Simulation summary

According to SevenNet-l3i5 (machine-learned potential), Ga6BSi2 (P-62m) has an atomic volume of 16.4 Å^3/atom.
According to DFT-r2SCAN, AlCo2Nb (P4/mmm) has an atomic volume of 12.6 Å^3/atom.